First-principles data

r²SCAN predicts that the (101̄3) surface of Ca₃Si₄ in P6₃/m (remark: may be polar) has a γ_surf of 1.00 J m-2.
r²SCAN gives Al₄CoLa in Pmma a formation energy of -0.50 eV/atom.